Simulation summary

Cadmium substituting for indium (site 3 of 4) in indium aluminum phosphide In2AlP3 in #156 (1-in-16 replacement) was studied in LDA (remark: doubtful), where its total spin magnetic moment of the cell equals 0.002 μ_B and its highest spin moment of any atom equals 0.000 μ_B. Within SCAN+rVV10, the neutral selenium vacancy (site 1 of 2) in yttrium selenide Y2Se3 in #12 (supercell size: 30 atoms) (remark: doubtful: the moment doesn't fit the electron count, so bands are partly filled on this k-mesh) is found to have a total spin magnetic moment of the cell of 0.990 μ_B and a highest spin moment of any atom of 0.110 μ_B. The neutral yttrium self-interstitial in intermetallic Y4FeGa12 in #229 (supercell size: 34 atoms) was studied in r2SCAN+rVV10 (remark: doubtful), where its total spin magnetic moment of the cell equals 3.277 μ_B. Sr substituting for La (site 1 of 2) in cubic La2O3 in Ia-3 (1 in 16) was studied in r²SCAN (remark: doubtful), where its total spin magnetic moment of the cell equals 0.542 μ_B and its highest spin moment of any atom equals 0.048 μ_B. Zinc substituting for thallium in thallium rhenium chloride Tl2ReCl6 in #225 (1-in-8 replacement) was studied in DD-RSH-CAM (remark: not the ground state), where its total spin magnetic moment of the cell equals 5 μ_B and its highest spin moment of any atom equals 0.933 μ_B. The neutral cadmium vacancy in CdZn3S2Se2 in #160 (supercell size: 32 atoms) was studied in r²SCAN (remark: doubtful: the moment doesn't fit the electron count, so bands are partly filled on this k-mesh), where its total spin magnetic moment of the cell equals 1.266 μ_B and its highest spin moment of any atom equals 0.200 μ_B. Within N12, phosphorus substituting for oxygen in AgBO2 in #122 (1-in-16 replacement) (remark: doubtful: the moment doesn't fit the electron count, so bands are partly filled on this k-mesh) is found to have a total spin magnetic moment of the cell of 0.706 μ_B and a highest spin moment of any atom of 0.107 μ_B. Within M08-SO, arsenic substituting for selenium (site 2 of 5) in In7GaTe3Se5 in #156 (1-in-15 replacement) (remark: doubtful) is found to have a total spin magnetic moment of the cell of 0.500 μ_B and a highest spin moment of any atom of 0.151 μ_B. Neutral copper in an interstitial position in CdZn5SeTe5 in #156 (supercell size: 36 atoms) was studied in r²SCAN (remark: doubtful: the moment doesn't fit the electron count, so bands are partly filled on this k-mesh), where its total spin magnetic moment of the cell equals 0.750 μ_B and its highest spin moment of any atom equals 0.078 μ_B. Within SCAN+rVV10, Cu substituting for Zn (next to 1 S and 3 Se) in MgZnSSe in Cm (1 in 8) is found to have a total spin magnetic moment of the cell of 1.006 μ_B and a highest spin moment of any atom of 0.364 μ_B. Within optPBE-vdW, N substituting for O (next to 2 Zr) in Pb2ZrTiO6 in Cm (1 in 18) is found to have a total spin magnetic moment of the cell of 1 μ_B and a highest spin moment of any atom of 0.482 μ_B. Neutral antisite zinc on the antimony sublattice in Zn3SbI3 in #6 (supercell size: 28 atoms) was studied in HLE16 (remark: doubtful), where its total spin magnetic moment of the cell equals 0.988 μ_B. The neutral bromine vacancy (3-fold site) in SrClBr in #6 (supercell size: 24 atoms) was studied in N12 (remark: doubtful: the moment doesn't fit the electron count, so bands are partly filled on this k-mesh), where its total spin magnetic moment of the cell equals 0.591 μ_B and its highest spin moment of any atom equals 0.029 μ_B. A neutral H interstitial in Ga6PAs2Sb3 in P3m1 (36-atom cell) was studied in PBEsol (remark: doubtful), where its total spin magnetic moment of the cell equals 0.377 μ_B and its highest spin moment of any atom equals 0.018 μ_B. Niobium substituting for aluminum (next to 1 N) in Al6C3N2 in #166 (1-in-24 replacement) was studied in mBEEF, where its total spin magnetic moment of the cell equals 1.909 μ_B and its highest spin moment of any atom equals 1.068 μ_B. Within LDA, phosphorus substituting for selenium (site 7 of 8) in magnesium cadmium zinc selenide Mg3Cd2Zn3Se8 in #6 (1-in-16 replacement) (remark: doubtful: the moment doesn't fit the electron count, so bands are partly filled on this k-mesh) is found to have a total spin magnetic moment of the cell of 0.605 μ_B and a highest spin moment of any atom of 0.321 μ_B. Chlorine substituting for sulfur (next to 2 Cu) in cesium copper bismuth sulfide CsCuBi2S4 in #63 (12.5% Cl doping) was studied in r²SCAN (remark: doubtful: the moment doesn't fit the electron count, so bands are partly filled on this k-mesh), where its total spin magnetic moment of the cell equals 0.837 μ_B and its highest spin moment of any atom equals 0.184 μ_B. Within r2SCAN+rVV10, neutral lithium in an interstitial position in BaAl2S2Se2 in #66 (supercell size: 42 atoms) is found to have a total spin magnetic moment of the cell of 1 μ_B and a highest spin moment of any atom of 0.096 μ_B. Within WC, Cl substituting for S (next to 3 Cu and 1 Si) in Cu2SiS3 in Cm (1 in 18) is found to have a total spin magnetic moment of the cell of 1 μ_B and a highest spin moment of any atom of 0.294 μ_B. The neutral cobalt vacancy in intermetallic HfCoAl2 in #123 (supercell size: 32 atoms) was studied in PBEsol (remark: doubtful), where its total spin magnetic moment of the cell equals 1.639 μ_B. Within r²SCAN, the neutral platinum vacancy in LaPtSbO6 in #149 (supercell size: 54 atoms) is found to have a total spin magnetic moment of the cell of 4 μ_B and a highest spin moment of any atom of 0.346 μ_B. Iridium substituting for tungsten in tungsten oxide WO3 in #129 (1-in-8 replacement) was studied in LDA (remark: doubtful: the moment doesn't fit the electron count, so bands are partly filled on this k-mesh), where its total spin magnetic moment of the cell equals 1.444 μ_B and its highest spin moment of any atom equals 0.524 μ_B. The neutral zinc vacancy in AcZn2PN4 in #121 (supercell size: 32 atoms) was studied in PBEsol (remark: doubtful: the moment doesn't fit the electron count, so bands are partly filled on this k-mesh), where its total spin magnetic moment of the cell equals 0.785 μ_B and its highest spin moment of any atom equals 0.043 μ_B. Within r2SCAN+rVV10, neutral helium in an interstitial position in manganese titanium fluoride MnTiF6 in #225 (supercell size: 32 atoms) is found to have a total spin magnetic moment of the cell of 20 μ_B and a highest spin moment of any atom of 4.392 μ_B.